Computed values

1. ScF$_{3}$(100) surface at a six-coordinate site, reaction Sc* + 3 F* + 3 Ga(NMe2)3(g) → Sc vacancy + Sc(NMe2)3(g) + 3 GaF(NMe2)2(g) at a top Sc atom (originally bonded to 6 F), A = 1.62 nm² per surface cell: ωB97M-V//r²SCAN+rVV10 (remark: r2SCAN+rVV10 missed its lab check on which materials etch; includes a rearrangement of the surface; the vacancy's form may be peculiar to r2SCAN+rVV10) overall reaction energy per atom removed 6.63 eV
2. CuCl$_{2}$(001) surface, reaction Cu* + 2 Cl* + 2 CNCH3(g) → Cu vacancy + CuCl2(CNCH3)2(g) at a top Cu atom (originally bonded to 4 Cl), A = 1.67 nm² per surface cell: RPBE//r²SCAN+rVV10 (remark: not checked against measurements; a lower magnetic state may exist; its electronic state is in doubt) overall reaction energy per atom removed -0.21 eV
3. β-ZrF$_{4}$ ($\bar{1}$11) facet, reaction Zr* + 4 F* + 4 CH3OH(g) → Zr vacancy + Zr(OCH3)4(g) + 4 HF(g) at a top Zr atom (originally bonded to 6 F), A = 1.80 nm² per surface cell: RPBE//r²SCAN+rVV10 (remark: r2SCAN+rVV10 missed its lab check on which materials etch) overall reaction energy per atom removed 2.65 eV
4. SnF$_{4}$(001) surface, reaction Sn* + 4 F* + CH3SH(g) → Sn vacancy + SnF3(SCH3)(g) + HF(g) at a top Sn atom (originally bonded to 6 F), A = 1.65 nm² per surface cell: rev-vdW-DF2//r²SCAN+rVV10 (remark: r2SCAN+rVV10 missed its lab check on which materials etch) overall reaction energy per atom removed 2.88 eV
5. HfF$_{4}$($\bar{1}$11) surface, reaction Hf* + 4 F* + C2H6(g) → Hf vacancy + HfF3(C2H5)(g) + HF(g) at a top Hf atom (originally bonded to 6 F), A = 1.78 nm² per surface cell: ωB97M-V//r²SCAN+rVV10 (remark: r2SCAN+rVV10 missed its lab check on which materials etch) overall reaction energy per atom removed 5.25 eV
6. fluorinated monoclinic HfO$_{2}$($\bar{1}$11) surface at a F coverage of 18.3 nm⁻², reaction Hf* + 4 F* + C2H6(g) → Hf vacancy + HfF3(C2H5)(g) + HF(g) at a top Hf atom (originally bonded to 6 F; already out on the surface, 6.3 Å from its lattice site), reconstructed surface, 1.31 nm² cell: HSE06-D3(BJ)//r²SCAN+rVV10 (remark: r2SCAN+rVV10 missed its lab check on which materials etch; the surface has many rebuilt forms, and lower ones may exist; the surface is metastable, as it has a lower form) overall reaction energy per atom removed 4.70 eV
7. PbF$_{2}$ (bulk) (space group Fm-3m), etch reaction PbF2(s) + 2 HBr(g) → PbBr2(g) + 2 HF(g): RPBE//r²SCAN+rVV10 (remark: only r2SCAN+rVV10 has a lab check's verdict) overall reaction energy per atom removed 0.27 eV
8. F-covered bixbyite In$_{2}$O$_{3}$(111) with 3.4 F atoms per nm², reaction In* + 3 F* + 2 Si(CH3)3(OCH3)(g) → In vacancy + InF(OCH3)2(g) + 2 SiF(CH3)3(g) at a top In atom (originally bonded to 3 O and 3 F), A = 1.78 nm² per surface cell: ωB97M-V//r²SCAN+rVV10 (remark: r2SCAN+rVV10 missed its lab check on which materials etch) overall reaction energy per atom removed 6.29 eV
9. CdF$_{2}$(111) surface, reaction Cd* + 2 F* + 2 SiH4(g) → Cd vacancy + CdH2(g) + 2 SiH3F(g) at a top Cd atom (originally bonded to 7 F), A = 1.50 nm² per surface cell: rev-vdW-DF2//r²SCAN+rVV10 (remark: r2SCAN+rVV10 missed its lab check on which materials etch) overall reaction energy per atom removed 2.01 eV
10. (110)-oriented α-PdCl$_{2}$, reaction Pd* + 2 Cl* + THF(g) → Pd vacancy + PdCl2(THF)(g) at a top Pd atom (originally bonded to 4 Cl), A = 1.55 nm² per surface cell: HSE06-D3(BJ)//r²SCAN+rVV10 (remark: not checked against measurements) overall reaction energy per atom removed 4.36 eV
11. NiF$_{2}$(110) surface, reaction Ni* + 2 F* + 2 pyridine(g) → Ni vacancy + NiF2(py)2(g) (py = pyridine) at a top Ni atom (originally bonded to 5 F), A = 1.20 nm² per surface cell: RPBE//r²SCAN+rVV10 (remark: not checked against measurements; a structure isn't fully relaxed; another spin state is close in energy) overall reaction energy per atom removed 0.73 eV
12. α-AlF3(11-20), reaction Al* + 3 F* + 3 HCOOH(g) → Al vacancy + Al(HCOO)3(g) + 3 HF(g) at a top Al atom (originally bonded to 5 F), 1.39 nm² cell: RPBE//r²SCAN+rVV10 (remark: r2SCAN+rVV10 missed its lab check on which materials etch) overall reaction energy per atom removed 2.61 eV
13. unpassivated Cu$_{2}$O(111) surface, reaction Cu* + CF3COOH(g) → Cu vacancy holding 1 H + Cu(CF3COO)(g) at a top Cu atom (originally bonded to 1 O), A = 1.24 nm² per surface cell: HSE06-D3(BJ)//r²SCAN+rVV10 (remark: r2SCAN+rVV10 missed its lab check on which materials etch; its electronic state is in doubt) overall reaction energy per atom removed 2.92 eV
14. Y$_{2}$O$_{3}$ (bulk) (space group Ia-3), etch reaction 1/2 Y2O3(s) + 3 HCl(g) + 2 PMe3(g) → YCl3(PMe3)2(g) + 1.5 H2O(g): ωB97M-V//r²SCAN+rVV10 (remark: only r2SCAN+rVV10 has a lab check's verdict) overall reaction energy per atom removed -1.23 eV
15. MnCl2(10-14), reaction Mn* + 2 Cl* + CH3SH(g) → Mn vacancy + MnCl(SCH3)(g) + HCl(g) at a top Mn atom (originally bonded to 5 Cl), 1.58 nm² cell: RPBE//r²SCAN+rVV10 (remark: r2SCAN+rVV10 missed its lab check on which materials etch) overall reaction energy per atom removed 1.73 eV
16. MgF$_{2}$ (bulk) (space group P42/mnm), etch reaction MgF2(s) + 2 H(Me2amd)(g) → Mg(Me2amd)2(g) + 2 HF(g) (Me2amd = N,N'-dimethylacetamidinate): rev-vdW-DF2//r²SCAN+rVV10 (remark: only r2SCAN+rVV10 has a lab check's verdict) overall reaction energy per atom removed 4.10 eV
17. CaF$_{2}$(111) surface, reaction Ca* + 2 F* + 2 HBr(g) → Ca vacancy + CaBr2(g) + 2 HF(g) at a top Ca atom (originally bonded to 7 F), A = 1.52 nm² per surface cell: ωB97M-V//r²SCAN+rVV10 (remark: r2SCAN+rVV10 missed its lab check on which materials etch) overall reaction energy per atom removed 5.91 eV
18. BaF2(111), reaction Ba* + 2 F* + 2 HI(g) → Ba vacancy + BaI2(g) + 2 HF(g) at a top Ba atom (originally bonded to 7 F), 1.48 nm² cell: r²SCAN+rVV10 (remark: this method missed its lab check on which materials etch) overall reaction energy per atom removed 5.28 eV
19. LiF (bulk) (space group Fm-3m), etch reaction LiF(s) + 2 NMe3(g) → LiF(NMe3)2(g): r²SCAN+rVV10 overall reaction energy per atom removed 1.34 eV
20. GaF$_{3}$(01$\bar{1}$2) surface at a six-coordinate site, reaction Ga* + 3 F* + 2 H(Me2amd)(g) → Ga vacancy + GaF(Me2amd)2(g) + 2 HF(g) (Me2amd = N,N'-dimethylacetamidinate) at a top Ga atom (originally bonded to 6 F), A = 2.01 nm² per surface cell: r²SCAN+rVV10 (remark: this method missed its lab check on which materials etch) overall reaction energy per atom removed 4.19 eV
21. LaF$_{3}$(0001) surface, reaction La* + 3 F* + 3 Hdmae(g) → La vacancy + La(dmae)3(g) + 3 HF(g) (dmae = 2-dimethylaminoethoxide) at a top La atom (originally bonded to 9 F), A = 1.33 nm² per surface cell: ωB97M-V//r²SCAN+rVV10 (remark: r2SCAN+rVV10 missed its lab check on which materials etch) overall reaction energy per atom removed 6.98 eV
22. fluorinated β-Ga$_{2}$O$_{3}$(010), θ(F) = 11.6 nm⁻², reaction Ga* + 3 F* + 3 CF3COOH(g) → Ga vacancy + Ga(CF3COO)3(g) + 3 HF(g) at a top Ga atom (originally bonded to 3 F and 2 O), A = 1.37 nm² per surface cell: r²SCAN+rVV10 (remark: this method missed its lab check on which materials etch; the surface is metastable, as it has a lower form) overall reaction energy per atom removed 4.41 eV
23. LaCl$_{3}$(10$\bar{1}$0) surface, reaction La* + 3 Cl* + 2 PEt3(g) → La vacancy + LaCl3(PEt3)2(g) at a top La atom (originally bonded to 8 Cl), A = 1.96 nm² per surface cell: ωB97M-V//r²SCAN+rVV10 (remark: not checked against measurements) overall reaction energy per atom removed 3.04 eV
24. SrF$_{2}$ (bulk) (space group Fm-3m), etch reaction SrF2(s) + CH3COOH(g) → SrF(CH3COO)(g) + HF(g): ωB97M-V//r²SCAN+rVV10 (remark: only r2SCAN+rVV10 has a lab check's verdict) overall reaction energy per atom removed 4.23 eV
25. fluorinated rutile SnO$_{2}$(110) (9.3 F/nm²), reaction Sn* + 4 F* + 2 N2H4(g) → Sn vacancy + SnF4(N2H4)2(g) at a top Sn atom (originally bonded to 5 O and 1 F), A = 1.29 nm² per surface cell: r²SCAN+rVV10 (remark: not checked against measurements; sensitive to the slab's thickness) overall reaction energy per atom removed 3.09 eV
26. CuCl (bulk) (space group F-43m), etch reaction CuCl(s) + HI(g) → CuI(g) + HCl(g): ωB97M-V//r²SCAN+rVV10 (remark: only r2SCAN+rVV10 has a lab check's verdict) overall reaction energy per atom removed 1.89 eV
27. FeCl$_{2}$(10$\bar{1}$4) surface, reaction Fe* + 2 Cl* + NH3(g) → Fe vacancy + FeCl2(NH3)(g) at a top Fe atom (originally bonded to 5 Cl), A = 1.50 nm² per surface cell: HSE06-D3(BJ)//r²SCAN+rVV10 (remark: not checked against measurements; includes a rearrangement of the surface; the vacancy's form may be peculiar to r2SCAN+rVV10) overall reaction energy per atom removed 2.34 eV
28. MgCl$_{2}$(10$\bar{1}$4) surface, reaction Mg* + 2 Cl* + 2 SMe2(g) → Mg vacancy + MgCl2(SMe2)2(g) at a top Mg atom (originally bonded to 5 Cl), A = 1.56 nm² per surface cell: ωB97M-V//r²SCAN+rVV10 (remark: not checked against measurements) overall reaction energy per atom removed 1.52 eV
29. a-SiO$_{2}$, 1.4 free OH per square nanometre, reaction Si* + 4 Hhfac(g) → Si vacancy holding 4 H + Si(hfac)4(g) at a top Si atom (originally bonded to 4 O), A = 1.45 nm² per surface cell: HSE06-D3(BJ)//r²SCAN+rVV10 (remark: r2SCAN+rVV10 missed its lab check on which materials etch; a state may be metastable; another Si also takes a fifth neighbour, which the equation doesn't show; one patch of a glass that a learned potential made; the site is in a strained three-membered ring; the surface is metastable, as it has a lower form) overall reaction energy per atom removed -1.20 eV
30. ZnCl$_{2}$ (bulk) (space group Pna21), etch reaction ZnCl2(s) + 2 SMe2(g) → ZnCl2(SMe2)2(g): ωB97M-V//r²SCAN+rVV10 (remark: only r2SCAN+rVV10 has a lab check's verdict) overall reaction energy per atom removed -0.03 eV
31. CaO (bulk) (space group Fm-3m), etch reaction CaO(s) + 2 HCl(g) + pyridine(g) → CaCl2(py)(g) + H2O(g) (py = pyridine): ωB97M-V//r²SCAN+rVV10 (remark: only r2SCAN+rVV10 has a lab check's verdict) overall reaction energy per atom removed -0.36 eV
32. ZrF$_{4}$ in amorphous form, reaction Zr* + 4 F* + 2 SiH4(g) → Zr vacancy + ZrH2F2(g) + 2 SiH3F(g) at a top Zr atom (originally bonded to 6 F), A = 1.39 nm² per surface cell: ωB97M-V//r²SCAN+rVV10 (remark: r2SCAN+rVV10 missed its lab check on which materials etch; one site of one small amorphous model) overall reaction energy per atom removed 5.13 eV